* VWB4 (Pmma): DFT (PBEsol) density of states N(E) averaged over approximately EF ± 0.4 eV 0.449 states/eV per atom, Hill-averaged shear modulus GH 191.4 GPa, isotropic Young's modulus in the Voigt–Reuss–Hill (VRH) scheme 478.9 GPa, Poisson's ratio (Voigt–Reuss–Hill average) 0.251, vL (polycrystal) 7.836 km/s, speed of sound (shear waves, polycrystal) 4.519 km/s
* orthorhombic Ni6CrW (Pmm2): DFT (r2SCAN) density of states N(E) averaged over approximately EF ± 0.4 eV 0.875 states/eV per atom, max. atomic spin moment ms 2.625 Bohr magnetons
* orthorhombic Ni5Co6Nb (Cmmm): DFT (PBEsol) density of states N(E) averaged over approximately EF ± 0.4 eV 1.487 states/eV per atom, near-EF spin polarization -59.42 %, max. atomic spin moment ms 1.466 Bohr magnetons
* MgCdScN (P21/m), Pm order with 56% unlike pairs: AM05 density of states N(E) averaged over approximately EF ± 0.4 eV 0.602 states/eV per atom
* Ta2RuAl3 (P63/mmc): DFT (PBEsol) density of states N(E) averaged over approximately EF ± 0.4 eV 0.639 states/eV per atom
* monoclinic Pb5Se6 (C2/m), on the lattice of Sn5Se6: hybrid DFT (HSE06) density of states N(E) averaged over approximately EF ± 0.4 eV 0.428 states/eV per atom
* orthorhombic Bi2NaLiTe4 (Cmmm): SOGGA density of states N(E) averaged over approximately EF ± 0.4 eV 0.491 states/eV per atom
* orthorhombic Pd15Nb2HfSi3 (Cmmm), +0.8% uniaxial strain along [010]: DFT (r2SCAN) density of states N(E) averaged over approximately EF ± 0.4 eV 0.597 states/eV per atom, ΔE vs. the undeformed cell 0.565 meV per atom, σ_uniaxial (tensile > 0) 1.460 GPa